When the gas-phase dissociative ionization e⁻ + ZnMe(OH) → Zn(OH)⁺ + CH3 + 2 e⁻ is calculated with r²SCAN-D4//ωB97X-D3(BJ) (remark: not checked against measurements), the E_th (thermochemical, 0 K) is 11.89 eV.

When the polar dissociation of an isolated PO2Br molecule to PO2⁺ and Br⁻ by electron impact is calculated with r²SCAN-D4//ωB97X-D3(BJ) (remark: not checked against measurements), the E_th (thermochemical, 0 K) is 10.39 eV.

We ran ωB97M-V//ωB97X-D3(BJ) on the gas-phase dissociative electron attachment e⁻ + TiCl3(OPh) → TiCl3⁻ + OPh (remark: not checked against measurements) and found that its E_th (thermochemical, 0 K) is 0.86 eV.

When the electron-attachment-induced cleavage of vapor-phase MoOF into neutral MoO and the atomic fluorine anion is calculated with PBE0-D3(BJ)//ωB97X-D3(BJ) (remark: not checked against measurements), the E_th (thermochemical, 0 K) is 2.63 eV.

We ran B2GP-PLYP-D3(BJ)//ωB97X-D3(BJ) on the ion-pair process e⁻ + W(CO)4(N2) → [W(CO)3(N2)]⁻ + [CO]⁺ + e⁻ (gas phase) (remark: not checked against measurements) and found that its E_th (thermochemical, 0 K) is 14.29 eV.

We ran B2GP-PLYP-D3(BJ)//ωB97X-D3(BJ) on the electron-attachment-induced cleavage of vapor-phase RuF4 into neutral RuF3 and the atomic fluorine anion (remark: not checked against measurements) and found that its E_th (thermochemical, 0 K) is 0.09 eV.

We ran PBE0-D3(BJ)//ωB97X-D3(BJ) on dissociative ionization of gas-phase TiCl4 by electron impact to give TiCl3⁺ + Cl + 2e⁻ (remark: not checked against measurements) and found that its E_th (thermochemical, 0 K) is 12.77 eV.

We ran r²SCAN-D4//ωB97X-D3(BJ) on the ion-pair process e⁻ + Mo(C6H6)2 → [Mo(C6H6)]⁻ + [C6H6]⁺ + e⁻ (gas phase) (remark: not checked against measurements) and found that its E_th (thermochemical, 0 K) is 11.96 eV.

When the gas-phase dissociative ionization e⁻ + HfMe(NMe2) → HfMe⁺ + NMe2 + 2 e⁻ is calculated with PBE0-D3(BJ)//ωB97X-D3(BJ) (remark: not checked against measurements; the spin-orbit correction may lower a closed shell slightly too much), the E_th (thermochemical, 0 K) is 10.23 eV.

When dissociative ionization of gas-phase Rh(O)H by electron impact to give RhH⁺ + O + 2e⁻ is calculated with B2GP-PLYP-D3(BJ)//ωB97X-D3(BJ) (remark: not checked against measurements), the E_th (thermochemical, 0 K) is 12.45 eV.

We ran ωB97M-V//ωB97X-D3(BJ) on the gas-phase ion-pair formation e⁻ + SiF4(py) → SiF4⁻ + pyridine⁺ + e⁻ (py: pyridine) (remark: not checked against measurements) and found that its E_th (thermochemical, 0 K) is 9.88 eV.

When dissociative electron capture by gaseous HfF3(OH) to form the HfF3⁻ anion and neutral OH is calculated with ωB97M-V//ωB97X-D3(BJ) (remark: not checked against measurements), the E_th (thermochemical, 0 K) is 4.56 eV.